First-principles data

Formula, Space group, Case, Method, Theoretical band gap [eV], measured
NiRhScZn, "F-43m, No. 216", -, WC, 0.00, -
Au3Ta, "P4/mmm, No. 123", -, BEEF-vdW, 0.00, -
InPtZn2, "I-4m2, No. 119", -, HSE06, 0.00, -
CaIn2O6Sn, "R3, No. 146", -, r2SCAN, 2.40, -
GeMo2Si3, "P4/mmm, No. 123", -, LDA (VWN), 0.00, -
As2Ga3InP2, "P3m1, No. 156", 1 GPa, RS-DDH, 1.27, -
Cu3Sn, Immm, -, HSE06, 0.00, "Cu3Sn (phase not stated): band gap 0 eV (a metal, no gap)"
Cd3CsLiO4, "Cm, No. 8", -, M06-HF, 9.11, -
LaNaS2, "R-3m, No. 166", -, WC, 2.45, -
CN2Nb3Ru, "Immm, No. 71", -, r2SCAN, 0.00, -
Mo2S5Se3Ti2, "P3m1, No. 156", "+3.38% shear, axes [11-20] and [1-100]", HSE06+D3(BJ), 0.00, -
Bi2GeIn4S, "I-42m, No. 121", using the In4GeSb2S cell parameters, mBEEF, 0.00, -
Ca2O8Sn3, "C2/m, No. 12", -, HSE06, 4.32, -
BaS4Sr3, "Pm-3m, No. 221", -, r2SCAN+D4+SOC, 2.65, -
AlInO3, "R32, No. 155", -, HISS, 5.33, -
NaHf2N3, P-3m1, -, r2SCAN, 2.39, -
L12 GeMn3, -, -, HSE06, 0.00, "GeMn3 (phase not stated): band gap 0 eV (a metal, no gap)"
Ge2InO7Sc, "C2, No. 5", using the YScGe2O7 cell parameters, PBEsol, 2.71, -
Ge5Si3, "P-43m, No. 215", -, SOGGA, 0.34, -
C4HfNbW2, "Pmm2, No. 25", -, HSE06, 0.00, -
CuHf4Sc, "P4/mmm, No. 123", -, HSE03, 0.00, -
AgAl4CoNi2, "P4/mmm, No. 123", -, rev-vdW-DF2, 0.00, -
GaB3P4, Cm, -, LDA, 0.16, -
TiFeCoAl, F-43m, -, r2SCAN, 0.41, -